N2 Zr3 in R3m by PET-OMat-S (machine-learned potential) → cell volume per atom 14.7 Å3/atom
Be1 Ge1 Li2 Se4 in I-4 by vdW-DF3-opt2 → cell volume per atom 21.3 Å3/atom